At the GW (G0W0@HSE06) level, a neutral O vacancy (site 6 of 9) in SrPb2Ti3O9 (space group Pm) (30-atom cell) (remark: doubtful) shows a computed widest band gap in the vicinity of the Fermi level of 2.033 eV.